Calculated properties

When C12H22F3OP [No. 9] is calculated with r²SCAN+SOC, the SOC-corrected r2SCAN band gap is 4.24 eV.